r²SCAN+rVV10 gives Al2MoO6 (space group P21/c) a mean atomic volume of 10.8 Å³ per atom.
DFT-r2SCAN predicts that Cr4CH3 (space group #166) has a magnetic moment of 0.00 μB/atom.
r²SCAN+U+rVV10 predicts that BiTiSiO5 (space group #129) has a formation enthalpy of -2.38 eV atom⁻¹.
DFT-r2SCAN gives TiGe3 (space group #139) a magnetic moment of 0.00 μB/atom.